Calculated properties

Al₆Sb₂PAs₃ (space group #8) | MACE-MPA-0 (machine-learned potential) | shear modulus (VRH average): 32.01 GPa | Young's modulus (Voigt–Reuss–Hill average): 83.36 GPa | maximum phonon frequency at Γ (simulation cell): 387.7 cm⁻¹ | mixing energy relative to Al₂PAs and Al₂SbAs in the R3m structure: 1.361 meV atom⁻¹
Sr4BiSb (space group I4mm) | SevenNet-0 (machine-learned potential) | shear modulus (VRH average): 9.43 GPa | Young's modulus (Voigt–Reuss–Hill average): 24.93 GPa | single-crystal elastic constant C11: 28.91 GPa | single-crystal elastic constant C12: 17.59 GPa | single-crystal elastic constant C13: 17.35 GPa | single-crystal elastic constant C33: 54.35 GPa
Li₄SiO₄ (space group #63) | rigid-ion Morse (force field) | shear modulus (VRH average): 44.26 GPa | Young's modulus (Voigt–Reuss–Hill average): 118.2 GPa | maximum phonon frequency at Γ (simulation cell): 911.6 cm⁻¹ | isotropic Poisson ratio (VRH): 0.336 | aggregate compressional wave velocity VP: 8.647 km s⁻¹ | S-wave velocity of the polycrystalline material: 4.298 km s⁻¹; vs experiment: Li4SiO4 (P21/m): Young's modulus = 138 GPa (ceramic), Poisson's ratio = 0.24 (polycrystal, 293 K, 10% porosity)
ordered In₀.₂₅Al₀.₅Ga₀.₂₅Sb (space group #25) | MACE-MPA-0 (machine-learned potential) | shear modulus (VRH average): 23.01 GPa | Young's modulus (Voigt–Reuss–Hill average): 59.59 GPa | maximum phonon frequency at Γ (simulation cell): 282.1 cm⁻¹ | mixing energy relative to InGa₃Sb₄ and InAl₃Sb₄ in the Pmm2 structure: -3.195 meV atom⁻¹ | isotropic Poisson ratio (VRH): 0.295 | Vickers hardness HV from an empirical formula: 3.474 GPa
hexagonal CdSe | DFT-PBEsol | shear modulus (VRH average): 14.96 GPa | Young's modulus (Voigt–Reuss–Hill average): 40.93 GPa | single-crystal elastic constant C11: 72.95 GPa | single-crystal elastic constant C12: 44.41 GPa | single-crystal elastic constant C13: 37.53 GPa | single-crystal elastic constant C33: 82.20 GPa; vs experiment: shear modulus = 15.3 GPa, Young's modulus = 50 GPa, C11 = 74.9 GPa (single crystal, 298 K), C12 = 45.16 GPa (hexagonal, single crystal, 298 K), C13 = 39.3 GPa (hexagonal, single crystal, constant electric field), C33 = 81.7 GPa (hexagonal, 298 K, ultrasound)
ordered Sr₁.₅Ca₀.₅Pd₂In (space group #1) | SevenNet-0 (machine-learned potential) | shear modulus (VRH average): 13.13 GPa | Young's modulus (Voigt–Reuss–Hill average): 36.10 GPa | maximum phonon frequency at Γ (simulation cell): 150.7 cm⁻¹ | mixing energy relative to Sr₂Pd₂In and Ca₂Pd₂In in the C2/c structure: 5.262 meV atom⁻¹ | isotropic Poisson ratio (VRH): 0.375 | aggregate compressional wave velocity VP: 3.252 km s⁻¹
ordered YBiSe₁.₅Te₁.₅ (space group #8) | MACE-MPA-0+D3(BJ) (machine-learned potential) | shear modulus (VRH average): 18.75 GPa | Young's modulus (Voigt–Reuss–Hill average): 47.89 GPa | isotropic Poisson ratio (VRH): 0.277
CdGa₂O₄ spinel | DFT (r2SCAN) | shear modulus (VRH average): 58.63 GPa | Young's modulus (Voigt–Reuss–Hill average): 158.8 GPa | single-crystal elastic constant C11: 222.9 GPa | single-crystal elastic constant C12: 161.6 GPa | single-crystal elastic constant C44: 90.31 GPa
ordered Rb₂Se₀.₂₅S₀.₇₅ (space group #221) | PET-MAD-S 1.6+D3(BJ) (machine-learned potential) | shear modulus (VRH average): 7.43 GPa | Young's modulus (Voigt–Reuss–Hill average): 19.60 GPa | maximum phonon frequency at Γ (simulation cell): 180.5 cm⁻¹ | mixing energy relative to Rb₂Se and Rb₂S in the Fm3̄m structure: 2.199 meV atom⁻¹ | isotropic Poisson ratio (VRH): 0.319 | aggregate compressional wave velocity VP: 3.026 km s⁻¹
ordered ZnSnAs₀.₅P₁.₅ (space group #5) | MACE-MPA-0+D3(BJ) (machine-learned potential) | shear modulus (VRH average): 31.85 GPa | Young's modulus (Voigt–Reuss–Hill average): 83.98 GPa | maximum phonon frequency at Γ (simulation cell): 335.7 cm⁻¹ | mixing energy relative to ZnSnAs₂ and ZnSnP₂ in the I4̄2d structure: 1.977 meV atom⁻¹ | isotropic Poisson ratio (VRH): 0.319 | aggregate compressional wave velocity VP: 4.993 km s⁻¹
YGaAlN3 (space group Cc) | PET-OMat-S+D3(BJ) (machine-learned potential) | shear modulus (VRH average): 69.27 GPa | Young's modulus (Voigt–Reuss–Hill average): 181.7 GPa
ordered Al₀.₂₅In₀.₂₅Ga₀.₅Sb (space group #8) | MACE-MPA-0 (machine-learned potential) | shear modulus (VRH average): 23.62 GPa | Young's modulus (Voigt–Reuss–Hill average): 60.77 GPa | maximum phonon frequency at Γ (simulation cell): 292.2 cm⁻¹ | mixing energy relative to InGaSb₂ and AlGaSb₂ in the Cm structure: 1.439 meV atom⁻¹
ordered Ga₀.₄Al₀.₆As₀.₈Sb₀.₂ (space group #160) | PET-OMat-S (machine-learned potential) | shear modulus (VRH average): 37.07 GPa | Young's modulus (Voigt–Reuss–Hill average): 92.39 GPa | single-crystal elastic constant C11: 116.1 GPa | single-crystal elastic constant C12: 36.36 GPa | single-crystal elastic constant C13: 29.04 GPa | single-crystal elastic constant C33: 124.5 GPa
ZnSiO₃ (space group #155) | MACE-MPA-0 (machine-learned potential) | shear modulus (VRH average): 77.56 GPa | Young's modulus (Voigt–Reuss–Hill average): 206.6 GPa | single-crystal elastic constant C11: 314.5 GPa | single-crystal elastic constant C12: 191.8 GPa | single-crystal elastic constant C13: 102.6 GPa | single-crystal elastic constant C33: 417.7 GPa
InSiGeNbO₈ (space group #119) | SevenNet-l3i5+D3(BJ) (machine-learned potential) | shear modulus (VRH average): 73.70 GPa | Young's modulus (Voigt–Reuss–Hill average): 197.2 GPa | single-crystal elastic constant C11: 341.5 GPa | single-crystal elastic constant C12: 81.99 GPa | single-crystal elastic constant C13: 144.5 GPa | single-crystal elastic constant C33: 425.2 GPa
ordered MgGa₁.₅Al₀.₅O₄ (space group #166) | SevenNet-l3i5+D3(BJ) (machine-learned potential) | shear modulus (VRH average): 76.46 GPa | Young's modulus (Voigt–Reuss–Hill average): 199.9 GPa | single-crystal elastic constant C11: 298.9 GPa | single-crystal elastic constant C12: 125.9 GPa | single-crystal elastic constant C13: 98.50 GPa | single-crystal elastic constant C33: 314.6 GPa
ordered Ta₀.₅Nb₀.₅As₀.₅P₀.₅ (space group #44) | MACE-MPA-0 (machine-learned potential) | shear modulus (VRH average): 115.8 GPa | Young's modulus (Voigt–Reuss–Hill average): 291.1 GPa
SiC₃ (space group #44) | Tersoff (force field) | shear modulus (VRH average): 438.2 GPa | Young's modulus (Voigt–Reuss–Hill average): 1059 GPa | mixing enthalpy (reference states: Si and C, both in space group P63/mmc): 70.00 meV atom⁻¹ | isotropic Poisson ratio (VRH): 0.208 | Vickers hardness HV from an empirical formula: 66.17 GPa | aggregate compressional wave velocity VP: 19.39 km s⁻¹
Li9Bi2Sb (space group Immm) | PET-OMAD-S+D3(BJ) (machine-learned potential) | shear modulus (VRH average): 25.70 GPa | Young's modulus (Voigt–Reuss–Hill average): 62.06 GPa | maximum phonon frequency at Γ (simulation cell): 422.8 cm⁻¹ | mixing energy relative to Li₃Sb and Li₃Bi in the Fm3̄m structure: 1.254 meV atom⁻¹ | isotropic Poisson ratio (VRH): 0.207 | aggregate compressional wave velocity VP: 3.702 km s⁻¹
Ge₂SnN₄ (space group #9) | SevenNet-0 (machine-learned potential) | shear modulus (VRH average): 60.43 GPa | Young's modulus (Voigt–Reuss–Hill average): 158.0 GPa | maximum phonon frequency at Γ (simulation cell): 764.6 cm⁻¹
MgCdZn₄O₆ (space group #156) | SevenNet-l3i5 (machine-learned potential) | shear modulus (VRH average): 34.51 GPa | Young's modulus (Voigt–Reuss–Hill average): 94.50 GPa | single-crystal elastic constant C11: 167.1 GPa | single-crystal elastic constant C12: 97.55 GPa | single-crystal elastic constant C13: 91.20 GPa | single-crystal elastic constant C33: 190.4 GPa
ordered Zn₀.₇₅Cd₀.₂₅O (space group #215) | SevenNet-l3i5 (machine-learned potential) | shear modulus (VRH average): 30.51 GPa | Young's modulus (Voigt–Reuss–Hill average): 84.46 GPa | maximum phonon frequency at Γ (simulation cell): 495.1 cm⁻¹ | mixing energy relative to ZnO and CdO in the F4̄3m structure: 24.71 meV atom⁻¹ | isotropic Poisson ratio (VRH): 0.384 | aggregate compressional wave velocity VP: 5.315 km s⁻¹
CdSnSb₂ (space group #160) | PET-OMat-S (machine-learned potential) | shear modulus (VRH average): 10.03 GPa | Young's modulus (Voigt–Reuss–Hill average): 27.44 GPa | single-crystal elastic constant C11: 55.28 GPa | single-crystal elastic constant C12: 36.25 GPa | single-crystal elastic constant C13: 20.57 GPa | single-crystal elastic constant C33: 50.54 GPa
ZrTaC2 (space group P4/mmm) | r2SCAN+D3(BJ)-ATM | shear modulus (VRH average): 210.4 GPa | Young's modulus (Voigt–Reuss–Hill average): 507.4 GPa | isotropic Poisson ratio (VRH): 0.206 | aggregate compressional wave velocity VP: 7.414 km s⁻¹ | S-wave velocity of the polycrystalline material: 4.513 km s⁻¹ | θD from elastic constants: 650.1 K